Simulation summary

GGA-PBEsol gives cubic NbCo$_2$ (Fd-3m, #227) (-1% (111) biaxial strain) a lattice constant a of 6.608 Å, a density of 9.705 g/cm³, a mean distance to the nearest neighbour of 2.462 Å, a shortest distance from Co to its first shell of neighbours of 2.323 Å, a longest distance from Co to its first shell of neighbours of 2.350 Å and a strain normal to the (111) plane of 0.727 %. As measured, unstrained NbCo2 (C15 Cu2Mg type, Fd-3m) has a = 6.758 Å.
SevenNet-l3i5+D3(BJ) (machine-learned potential) gives rhombohedral Sc$_4$InN$_5$ (R-3m, #166) a lowest optical phonon at the zone centre (negative if imaginary) of 98.65 cm⁻¹.
r2SCAN meta-GGA predicts that tetragonal SmY$_2$O$_4$Cl (P4/mmm, #123) has a density of states within about 0.2 eV of the Fermi level of 0.582 states/eV per atom, a spin polarisation near the Fermi level of 100 % and a largest spin moment on one atom of 4.877 μB.
SCAN predicts that cubic NbP (Fm-3m, #225) has a volume of 16 Å³/atom.